Calculated properties

1. Ba$_{3}$Pb$_{2}$Nb$_{4}$O$_{15}$ in P3m1: r2SCAN theoretical bandgap 3.1 eV
2. Sc3Ir2Ni in P4/mmm, (101) surface, 12.0 Å film: r2SCAN vacuum work function 3.3 eV
3. HoCoIn5 in P4/mmm: PBEsol DOS within ~0.4 eV of E$_{F}$ 0.958 states/eV per atom, spin polarization P close to the Fermi level -59.06 %, maximum site-projected spin moment 3.542 μB
4. SnO in P212121, (010) surface, 5.4 Å film: sX-LDA theoretical bandgap 2.5 eV; vs measured: bulk SnO (P4/nmm): band gap = 0.7 eV
5. Cu$_{2}$CdGeTe$_{4}$ in C2: PBEsol mean atomic volume 28 Å3/atom
6. Hf$_{5}$NbFe$_{4}$ in P4/mmm, (101) surface, 9.2 Å thick film: N12 (remark: doubtful: it includes the strain energy of another functional's geometry) surface energy σ 2.8 J/m²
7. Ba2NbIrO6 in Fm-3m, K substituting for Ba, 1 in 8: r2SCAN (remark: doubtful) total magnetic moment per cell 0.330 μB, maximum site-projected spin moment 0.053 μB
8. AuBi in Fm$\bar{3}$m, (110) surface, 14.4 Å thick film: HSE06 vacuum work function 4.4 eV
9. Fe$_{2}$PdMn$_{3}$Ni$_{9}$ in Imm2: PBEsol theoretical bandgap 0.0 eV
10. In$_{7}$AlP$_{4}$As$_{4}$ in Cmm2, neutral As vacancy defect (Vac$_\text{As}$) (next to 4 In), 32-atom supercell, referenced to the pure elements: r2SCAN formation enthalpy 2.9 eV
11. CoAu3Ni3 in Imm2: HISS (remark: doubtful: the cells may be in different spin or electronic states, so their differences needn't come from the stated change) DOS within ~0.4 eV of E$_{F}$ 0.255 states/eV per atom, spin polarization P close to the Fermi level -25.28 %
12. Nb$_{3}$Ru in Immm, (010) surface, 9.0 Å thick film: PBEsol vacuum work function 4.5 eV